Calculated properties

| compound | symmetry | system | functional | remark | result |
|---|---|---|---|---|---|
| tetragonal Co2RhRu (110) | P4/mmm | thickness t = 7.4 Å | optB88-vdW | - | vacuum work function 4.78 eV |
| monoclinic GaB5As6 | Cm | Si_As center (site 5 of 6), on 1 of 18 sublattice sites | r2SCAN | - | substitution energy 0.34 eV |
| trigonal Al2GaN3 | P3m1 | Sn_Ga center, on 1 of 4 sublattice sites | r2SCAN | doubtful | net magnetic moment of the simulation cell (spin only) 0.417 Bohr magnetons; max. atomic spin moment ms 0.046 Bohr magnetons |
| orthorhombic NiPtGe (100) | Pmmn | thickness t = 7.0 Å | RPBE | - | density of electronic states g(E) within roughly 0.2 eV on either side of the Fermi level 0.687 states/eV per atom |
| monoclinic ordered Cd0.8Hg0.2Te0.4Se0.6 | Cm | - | PET-OMat-S+D3(BJ) (machine-learned potential) | - | mean atomic volume 31.1 Å3/atom |
| trigonal Pb6SSe3Te2 | P3m1 | Cu_i^× center, 48-atom supercell, elemental reference states | LDA | doubtful | E_f 0.91 eV |
| tetragonal Pt6ZrCa | P4/mmm | Pt_i^× center, 32-atom supercell, elemental reference states | PBE | - | E_f 3.10 eV |
| Ta2Ti2PN3 | I4/mmm | - | SevenNet-0 (machine-learned potential) | - | mean atomic volume 11.6 Å3/atom |
| β-strontium disilicide (110) | - | thickness t = 7.9 Å | PBE | - | density of electronic states g(E) within roughly 0.2 eV on either side of the Fermi level 0.488 states/eV per atom |
| thortveitite-type scandium disilicate | - | Sb_Si center, on 1 of 6 sublattice sites | RPBE | - | net magnetic moment of the simulation cell (spin only) 1 Bohr magnetons; max. atomic spin moment ms 0.184 Bohr magnetons |
| monoclinic TiZrBiNaO6 | Cm | - | HSE06 | doubtful: it includes the strain energy of another functional's geometry | energy relative to the composition-weighted average of NaBiTi2O6 and NaBiZr2O6 in their C2/m forms 2.440 meV/atom |
| InGaN2 | R-3m | (11-20) surface, 9.4 Å film | MACE-MPA-0+D3(BJ) (machine-learned potential) | - | surface formation energy 1.70 J/m^2 |